cadmium phosphorus triselenide [R$\bar{3}$] was studied in r2SCAN+rVV10, where its V/N equals 25 Å^3/atom.